First-principles data

## trigonal ordered CdSe0.5Te0.5 in P3m1
HSEsol results
theoretical band gap E_g: 0.91 eV

## Ti4CN3 in Cmmm, neutral N vacancy (site 1 of 2), 32-atom cell
RPBE results
density of states within about 0.4 eV of the Fermi energy: 0.365 states/eV per atom

## V2RhCoGe2 in Pmn21, (100) surface, 3.7 Å film
PBEsol results
surface energy σ: 2.09 J/m^2

## (110) rock-salt MgO surface, d_slab = 10.5 Å
PBEsol results
remark: doubtful: it includes the strain energy of another functional's geometry
surface energy σ: 2.53 J/m^2
observed: MgO (Fm-3m): surface energy = 1.2 J/m² (298 K)

## tetragonal ZrCuSiAs in P4/nmm, Si_Cu (q = 0) center, supercell size: 32 atoms
LDA results
density of states within about 0.4 eV of the Fermi energy: 0.312 states/eV per atom

## monoclinic Y2Hf2O7 in C2/m, V_Hf (q = 0) center, supercell size: 33 atoms
HSE06 results
remark: doubtful
theoretical maximum gap around the Fermi energy: 2.510 eV

## ZnSiO3 in C2/m, (100) surface, 17.8 Å film
AM05 results
theoretical band gap E_g: 1.34 eV

## (11-20) alpha-AlH3 surface, d_slab = 6.6 Å
r²SCAN results
electron affinity: 3.75 eV

## Si3GeC2 in Cm
PBEsol results
theoretical band gap E_g: 0.00 eV

## K2PtH4 in I4/mmm, (100) surface, 5.7 Å film
HSE06@PBE results
theoretical band gap E_g: 4.24 eV

## MgAu2PbSn2 in R3m, Ge substituting for Sn (3-fold site), 7.14% Ge
r²SCAN results
density of states within about 0.4 eV of the Fermi energy: 0.378 states/eV per atom

## 3C-SiC in F-43m, (110) surface, 13.9 Å film, hydrogen-capped
MACE-MPA-0 (machine-learned potential) results
excess energy per unit surface area vs. the bulk and free H2 molecules: -0.393 J/m^2